DFT results

At the transition-state theory on optB88-vdW//r2SCAN+rVV10 level, the reaction Hf(NMe2)4 → C8H23HfN4* + H* (by C-H scission; Hf(NMe2)4 = tetrakis(dimethylamido)hafnium) at a full inhibitor layer of 1-octanethiol (bound by OctSH → C8H17S* + ½ H2; 6.1 per nm²) on bare Cu(111) (1.48 nm² cell, gas at 10 Pa) (remark: not checked against measurements; a structure isn't fully relaxed; a surface atom is drawn up, over an unknown barrier; from a constrained structure, not a true saddle; its electronic state is in doubt; with estimated vibrations) shows a log10 of the rate constant of the reaction from the adsorbed state in s⁻¹ (250 °C) of -31.5.
According to transition-state theory on ωB97M-V//r2SCAN+rVV10, the reaction BuSH → SBu* + H* (by S-H scission, opening one of the surface's Si-O bonds; BuSH = butanethiol) on α-cristobalite SiO2(101) with 4.9 single silanols per nm² (1.63 nm² cell, gas at 10 Pa) (remark: r2SCAN+rVV10 missed its lab check on sticking probabilities; with estimated vibrations) has a log10 of the rate constant of the reaction from the adsorbed state in s⁻¹ (250 °C) of -6.8.